r2SCAN gives Gd2W2O9 (P21/c) a bulk modulus B of 132 GPa.